the first intermediate in the aqueous cleavage of the Ge-Ge bond of Ge(OH)F2-GeH3 (a cluster model of germanium) by water, 3 further explicit waters, in pure water, associative path; at this point: adduct / ωB97M-V/SMD//B3LYP-D4 / Ge-Ge Wiberg bond order (bond to the leaving group): 0.91 / intrinsic atomic orbital charge on the central Ge: 1.40 e / intrinsic atomic orbital charge on the leaving Ge: 0.27 e
transition state in the aqueous cleavage of the Ge-Ge bond of Ge(GeH3)(OH)2-GeH3 (a cluster model of germanium) by HF, no further explicit waters, etchant at 1 mol/L, direct path with no adduct; at this point: Ge-F forms, Ge-Ge breaks and H transfer / ωB97M-V/SMD//B3LYP-D4 / Ge-Ge Wiberg bond order (bond to the leaving group): 0.35 / intrinsic atomic orbital charge on the central Ge: 1.16 e / intrinsic atomic orbital charge on the leaving Ge: 0.38 e / Ge-F Wiberg bond order (forming bond): 0.14
transition state in the aqueous oxidation of the Ge-Ge bond of GeH(GeH3)2-GeH3 (a cluster model of germanium) by peracetic acid, 3 further explicit waters, etchant at 1 mol/L, one-step oxidation; at this point: 2 Ge-O bonds form, Ge-Ge breaks, O-O breaks and H transfer / ωB97M-V/SMD//B3LYP-D4 (remark: probably too high, as this functional overestimates saddles with a long O-O bond) / Ge-Ge Wiberg bond order (bond to the leaving group): 0.73 / intrinsic atomic orbital charge on the central Ge: 0.11 e / intrinsic atomic orbital charge on the leaving Ge: 0.37 e / Ge-O Wiberg bond order (forming bond): 0.22
second transition state in the aqueous oxidation of the Ge-Ge bond of GeH2(OH)-GeH3 (a cluster model of germanium) by peracetic acid with HF, 3 further explicit waters, etchant at 1 mol/L, its parts already together, multistep oxidation; at this point: Ge-O forms, Ge-Ge breaks, O-O breaks and 2 H transfers / ωB97M-V/SMD//B3LYP-D4 (remark: probably too high, as this functional overestimates saddles with a long O-O bond) / Ge-Ge Wiberg bond order (bond to the leaving group): 0.68 / intrinsic atomic orbital charge on the central Ge: 0.79 e / intrinsic atomic orbital charge on the leaving Ge: 0.34 e
intermediate in the aqueous oxidation of the Ge-Ge bond of Ge(GeH3)2(OH)-GeH3 (a cluster model of germanium) by H2O2 with HF, 3 further explicit waters, etchant at 1 mol/L, its parts already together, multistep oxidation; at this point: adduct / ωB97M-V/SMD//B3LYP-D4 / Ge-Ge Wiberg bond order (bond to the leaving group): 0.96 / intrinsic atomic orbital charge on the central Ge: 0.39 e / intrinsic atomic orbital charge on the leaving Ge: 0.30 e